First-principles data

transition-state theory on HSE06//r²SCAN+rVV10 predicts that one ruthenium atom adsorbed on a 1T-phase HfSe2 monolayer (remark: the same calculation in r2SCAN+rVV10 missed its lab check on barriers; assumes that the spin changes freely along the path; the prefactor is assumed, and may be tenfold off) has a rate per path of hopping in the easiest direction (25 °C) of 7.2e-06 s⁻¹, a rate per path of hopping in the easiest direction (100 °C) of 0.036 s⁻¹, a rate per path of hopping in the easiest direction (250 °C) of 660 s⁻¹ and a rate per path of hopping in the easiest direction (400 °C) of 160000 s⁻¹. optB88-vdW//rev-vdW-DF2 predicts that CH3Cl adsorbed on Al/Cu-terminated η2-CuAl(001) (axes b < c < a) (remark: the same calculation in rev-vdW-DF2 missed its lab check) has an adsorption energy (negative if bound) of -0.49 eV and a formation energy (against CH4(g), HCl(g) and H2(g)) of 0.34 eV. RPBE//r²SCAN+rVV10 predicts that the reaction Si-H* + Sb(NMe2)3 → Si-Sb(NMe2)2* + HNMe2 (ligand exchange on a hydrogen-ended surface) on Si(100)-(2×1), with one H on each dimer atom (1.18 nm² cell) (remark: not checked against measurements) has an activation barrier (from the adsorbed state) of 0.56 eV, a transition-state energy (relative to the separated reactants) of 1.16 eV and a reverse barrier (from the adsorbed products) of 0.44 eV. PBEsol ΔSCF on r²SCAN geometries gives an O atom occupying an As lattice site next to a vacant Al site (OAs–VAl) in zinc blende aluminium arsenide (charge -2, atom: As with 3 Al at 2.40 to 2.41 Å, 2.2 Å from the defect) (remark: such values missed their lab check; one k-point can split like atoms by about 0.3 eV) a core-level As 3d binding-energy shift (relative to the perfect crystal) of -1.36 eV. optB86b-vdW on r²SCAN geometries gives an In atom occupying a Ru lattice site (InRu) in cubic ruthenium monosilicide (#221) (element-rich limits at μ_i = μ_i(pure element) or where a vacancy formation energy reaches zero, other compounds neglected) (remark: not checked against measurements; may not be converged with the cell's size) a solution energy (Ru-rich, In from bulk In) of 4.59 eV and a solution energy (Si-rich, In from bulk In) of 3.99 eV. r²SCAN+rVV10 predicts that the reaction InMe3 → InMe2* + Me* (dissociative adsorption) on bare Cu2O(111) (1.24 nm² cell) (remark: the reference surface relaxed to a lower form; the surface rearranged as it relaxed; charges from the smooth valence density) has a total Bader charge of the atoms that came from the gas (at the transition state) of 0.16 e and a total Bader charge of the atoms that came from the gas (with the products adsorbed) of 0.32 e. r²SCAN+rVV10 gives the clean IrO2(110) surface with an adsorbed Mo_4 cluster (lowest-energy structure found, unreacted with the surface) (remark: this method missed its lab check; may include a change of the surface itself; rests on an intact structure that is metastable against reacting with the surface; the program warned about an electronic state; the thin slab distorts) an energy to detach one atom as an isolated adatom of 0.27 eV. r2SCAN predicts that an O vacancy with added H near the interface of SiO2 on Si0.75Ge0.25(001) strained to Si (0.4 Å into the amorphous SiO2 from interface 1) (remark: one site in one model; shallow levels aren't counted; its depth differs with its charge) has a stable charge with the Fermi level at the VBM of Si0.75Ge0.25 of 1 e and a stable charge with the Fermi level at the CBM of Si0.75Ge0.25 of 0.00 e. binary-encounter-Bethe (BEB) theory on G0W0 levels//ωB97X-D3(BJ) gives gaseous BMe2(OCH2CF3) (name: dimethyl(2,2,2-trifluoroethoxy)borane) (remark: not checked against measurements) a total electron-impact ionization cross section at 12 eV of 0.0651 Å², a total electron-impact ionization cross section at 15 eV of 0.850 Å², a total electron-impact ionization cross section at 20 eV of 3.83 Å², a total electron-impact ionization cross section at 30 eV of 9.25 Å², a total electron-impact ionization cross section at 50 eV of 14.5 Å² and a total electron-impact ionization cross section at 70 eV of 16.3 Å². DD-PBE0 on HSE06 geometries gives a Cd atom occupying a Si lattice site (CdSi) in 4H-carborundum (4H polytype, charge +1, spin 3/2, on the hexagonal site of Si, about C3v symmetry, nucleus: C with 4 Si at 1.88 to 1.89 Å, 2.88 Å from the atom with the most spin, mean of 3 alike, the higher in isotropic coupling's size of 2 such) an isotropic ¹³C hyperfine coupling a of 3.40 MHz, an axial ¹³C hyperfine coupling b (A∥ = a + 2b) of 1.74 MHz and a net spin on the atom (in its Voronoi cell) of 0.047 electrons. PBE0-D3(BJ) on r²SCAN+rVV10 geometries gives the reaction Ti-O + CH3OH → Ti-OCH3 + H-O of one molecule with one Ti-O bond in TiO2 (amorphous) (one bond chosen for product stability, 1.93 Å long, coordination 5 O at the attacked Ti and 2 Ti at the leaving O, angle at that O 155°) (remark: barely checked against measurements; a learned potential made the glass; other bonds change too; probably about 0.2 eV too low, to judge by coupled cluster on molecules; the search is unsure in glasses with a metal; the attacked bond doesn't fully break) an activation barrier (from the molecule's lowest state beside the bond) of 1.36 eV. r2SCAN predicts that an O atom (bonded to 3 Ga; 2.60 Å from the defect) at an O vacancy with one H 3.9 Å away (charge -1; as H on metal; the missing O was bonded to 2 Ga and 2 Zn; the metals nearest to the vacant site are Ga at 1.4 Å, Ga at 1.7 Å, Ga at 2.1 Å, Ga at 3.0 Å and Ga at 3.6 Å) in amorphous Ga-Zn mixed oxide with a molar Ga-to-Zn ratio of 5:1 (remark: such values missed their lab check; a learned potential made the glass; metals trap two of the electrons; the sign means little, as η is near 1) has a quadrupole coupling C_Q of ¹⁷O of 4.87 MHz and a field-gradient asymmetry η of 0.91. optB88-vdW//rev-vdW-DF2 gives the reaction Al(CH3)2Cl* → Al(CH3)2* + Cl* on Al-terminated θ-CuAl2(001) precovered with 6.8 I per nm² (1.46 nm² cell) (remark: the same calculation in rev-vdW-DF2 missed its lab check on clean surfaces' barriers; the saddle has no imaginary mode on a rigid slab; the surface itself rearranges; it binds differently on the clean surface) an energy of the transition state less that on the clean surface, both relative to the gas of 0.98 eV. r²SCAN+rVV10 predicts that an isolated Al adatom on Pt(111) under 3% biaxial compressive strain (remark: this method missed its lab check on metal adatoms; probably depends on the cell's size; the program warned about an electronic state) has an adsorption energy from the free atom (negative if bound) of -5.216 eV. PBEsol gives Te grain-boundary diffusion in fcc Rh along the Σ5 (310)[001] symmetric tilt boundary (remark: the same calculation in r2SCAN missed its lab check) an energy of the substitutional Te above the most stable state of Te there of 0.00 eV, an energy of the pair of substitutional Te and a vacancy on Rh sites above the most stable state of Te there of 0.79 eV and an energy of the Te interstitial or interstitialcy above the most stable state of Te there of 1.19 eV. RPBE//rev-vdW-DF2 predicts that the reaction Zr(CH3O)(MeCp)2(CH3)* → Zr(CH3O)(MeCp)2* + CH3* on Al-terminated D023-ZrAl3(110) (remark: the reactant is unbound in this method, so this means little) has an activation barrier from the adsorbed reactant of 0.58 eV. RPBE ΔSCF on r²SCAN+rVV10 geometries gives an N atom (in H3N2; bonded to H and N, and to 2 Ta of the surface) of the adsorbed product of the step N2H4 → NHNH2* + H* (N2H4 dissociates at a bond to H) on clean Ta(110) (surface coverage 0.81 nm⁻²) (remark: not checked against measurements; the product may have lower forms) a core-level N 1s binding-energy shift (relative to N bonded to 2 H and N in gaseous N2H4, after adding the adsorbate-free surface's work function) of -2.04 eV. PW6B95-D3(BJ)//ωB97X-D3(BJ) gives the metathesis reaction Mo(CH3)2F4 + Al(CH3)3 → Mo(CH3)3F3 + Al(CH3)2F in the gas phase (remark: not checked against measurements) a reaction enthalpy at 298 K of -69.6 kJ/mol. RPBE on rescaled r²SCAN geometries gives interstitial Cl in Ti (P63/mmc) (under 1 bar each of HCl and H2, if no compound forms) (remark: not checked against measurements) a log10 of the solubility in Cl atoms per host atom (100 °C) of -17.8, a log10 of the solubility in Cl atoms per host atom (400 °C) of -12.3 and a log10 of the solubility in Cl atoms per host atom (800 °C) of -9.6. HSE06 ΔSCF predicts that a Ga atom (bonded to 3 O at 1.77 to 1.80 Å and 1 S at 2.28 Å; bonded to the added S; 1.0 Å into the amorphous InGaZnO4 from the interface) at an O vacancy with added S (charge +2; 1.6 Å into the amorphous InGaZnO4 from the interface) in a stack of a-Al2O3-coated a-InGaZnO4 (remark: atoms' shifts narrowly missed their lab check; one small model of the interface) has a core-level Ga 2p binding-energy shift (relative to the mean line inside the amorphous InGaZnO4 without the defect) of 0.20 eV. RPBE on rescaled r²SCAN geometries gives a free-standing 0.63 nm diameter [100] nanowire of orthorhombic Cu3Al (#59) (a shorter than b, 11 atoms per repeat, as Al3Cu8) (remark: this method missed its lab check on elements' work functions) a work function of 3.86 eV. r²SCAN+rVV10 gives an α-In2Se3-type monolayer of In2Se2Te (Se-In-Te-In-Se from the bottom) (uniform polarization reversal at fixed lattice, starting with the fourfold metal below and sixfold above, s is the path length over all atoms) (remark: not checked against measurements) an electrostatic potential step at s = 0.29 Å (vacuum above minus below) of -1.14 V, an electrostatic potential step at s = 0.57 Å (vacuum above minus below) of -1.11 V, an electrostatic potential step at s = 0.87 Å (vacuum above minus below) of -1.04 V, an electrostatic potential step at s = 1.12 Å (vacuum above minus below) of -0.98 V, an electrostatic potential step at s = 1.46 Å (vacuum above minus below) of -0.83 V and an electrostatic potential step at s = 1.76 Å (vacuum above minus below) of -0.66 V. ωB97M-V//r²SCAN+rVV10 gives the etch step (*O)2SiF2 + HF(g) + NH3(g) → (*O)SiF3 + *OH + NH3(g) (HF breaking the Si-O back bond, with NH3 as the proton's relay; once the site has reacted with 1 HF) on amorphous SiO2 with an OH coverage of 4.1 nm⁻² (four-coordinate silicon site, initial bond distances 1.57 and 1.57 Å to fluorine, 1.61 and 1.61 Å to oxygen, 1.45 nm² cell) (remark: not checked against measurements; a proton is already shared or passed in the adsorbed state; one patch of a glass that a learned potential made; one site of one small amorphous model; the surface is metastable, as it has a lower form) a co-adsorption energy of both molecules before reaction (negative if bound) of -1.44 eV. ωB97M-V//r²SCAN+rVV10 gives the ligand transfer F* + MoO2Cl2 → Cl* + MoO2FCl, which hands Cl to a top Zn atom (originally bonded to 4 F and 1 O) on fluorinated wurtzite ZnO(10-10) with 11.9 F/nm² (cell area 1.34 nm²) (remark: not checked against measurements; the surface is metastable, as it has a lower form) an energy of the most strongly bound state found (relative to the separated reactants) of -1.54 eV. ωB97M-V/SMD//B3LYP-D4 predicts that the aqueous cleavage of the Ti-O bond of Ti(OH)3-OTi(OH)3 (a cluster model of TiO2) by H2SO4 (3 further explicit waters, etchant at 1 mol/L, its parts already together, a path on which the metal first binds the new group) (remark: this method missed its lab check; includes the metal's uptake of water; the metal may hold too few waters; forms with a further bridge, which can be much lower, were left out) has an electronic energy of the reactant complex relative to the separated reactants of -143.1 kJ/mol, an electronic energy of the first intermediate relative to the separated reactants (with the bond whole and a new group other than water on the metal) of -155.5 kJ/mol, an electronic energy of the second transition state relative to the separated reactants (H transfer) of -103.4 kJ/mol, an electronic energy of the second intermediate relative to the separated reactants (with the bond whole and a new group other than water on the metal) of -138.6 kJ/mol, an electronic energy of the third transition state relative to the separated reactants (Ti-O breaks) of -127.6 kJ/mol and an electronic energy of the product complex relative to the separated reactants of -125.7 kJ/mol. r²SCAN+rVV10 gives a surface O atom (bonded to H and 2 Al, and to Al of the adsorbate; donating 2 H bonds to O; 0.1 Å below the adsorbate-free surface's top heavy atom) beside the adsorbed product of the step O-AlMe(OiPr)* + O3 → O-AlMe(OCMe2-OOOH)* (earlier: AlMe2(OiPr) monomer binds at O-H and loses Me as CH4) on hydroxylated α-Al2O3(0001), with 15.3 bridging OH per nm² (coverage 0.73 per nm²) (remark: the product may have lower forms) a bond length O-H of 0.98 Å, a shortest bond length O-Al of 1.87 Å, a longest bond length O-Al of 1.95 Å, a bond length O-Al (to the adsorbate) of 2.14 Å and a shortest hydrogen-bond length from H to its acceptor (donated to O) of 1.99 Å. binary-encounter-Bethe (BEB) theory on G0W0 levels//ωB97X-D3(BJ) gives gaseous Cu(nacnac)(CNMe) (name: (N,N'-dimethyl-2,4-pentanediiminato)(methyl isocyanide)copper) (remark: not checked against measurements) a total electron-impact ionization cross section at 8 eV of 0.668 Å², a total electron-impact ionization cross section at 10 eV of 1.84 Å², a total electron-impact ionization cross section at 12 eV of 3.31 Å², a total electron-impact ionization cross section at 15 eV of 6.66 Å², a total electron-impact ionization cross section at 20 eV of 13.9 Å² and a total electron-impact ionization cross section at 30 eV of 24.5 Å². LAK on r²SCAN geometries gives an In atom (neighbours O at 2.03, 2.09 and 2.10 Å; H at 1.72 Å; nearest metal In at 3.16 Å; 1.72 Å from the defect) at an O vacancy holding two H (charge 0; as two H on metals; the missing O was bonded to 2 In and 1 Ga; nearest metals Ga at 1.8 Å, In at 2.1 Å, In at 2.5 Å, Ga at 3.0 Å and Zn at 3.0 Å) in a-In–Ga–Zn–O with cation ratio In:Ga:Zn = 2:3:1 (remark: such values missed their lab check, which had only other elements; a learned potential made the glass) a quadrupole coupling C_Q of ¹¹⁵In of -300 MHz and a field-gradient asymmetry η of 0.53. ωB97M-V/SMD//B3LYP-D4 predicts that aqueous Si–N bond cleavage in Si(OH)2F-NHSiH3 (Si3N4 cluster model) by H2O with the assistance of NH3 (3 extra explicit H2O, [etchant] = 1 M, associative alternative to the lowest pathway found) (remark: this method missed its lab check; a structure keeps a stray imaginary mode; ωB97M-V's Si-N barriers are far below those from measured etch rates) has a Gibbs energy barrier at 25 °C (largest rise from the reactants or any minimum reached first) of 36.7 kJ/mol. r2SCAN gives an O atom occupying a N lattice site next to a Si atom occupying a B lattice site (ON–SiB) in hexagonal boron nitride (at the measured lattice, charge -2, atom: N with 2 B at 1.42 to 1.43 Å and 1 Si at 1.79 Å, 1.6 Å from the defect) a Bader charge of N (ground state) of -2.24 e and a change in the Bader charge of N (from the perfect crystal) of -0.02 e. optB86b-vdW predicts that 4-layer GaSe with stacking sequence AbbA-BccB-CbbC-AccA (stacking listed bottom to top, anions in uppercase) (remark: not checked against measurements) has a lattice constant (fixed at the lone layer's) of 3.773 Å, an electrostatic potential step (vacuum above minus below) of 0.0 mV and an out-of-plane 2D polarization (positive upward) of 0.000 pC/m. BEEF-vdW on rescaled rev-vdW-DF2 geometries predicts that Mg in place of one Ti atom 4.2 Å below the Si-terminated C49-TiSi2(021) surface (axes a < c < b) (remark: the same calculation in rev-vdW-DF2 missed its lab check on pure metals; the real surface would probably be partly covered by its own adatoms) has a substitution energy (Mg taken from solid Mg, Ti returned to solid Ti) of 2.98 eV and a segregation energy (from the like site 4.5 Å deep, negative if this site is favored) of 0.06 eV.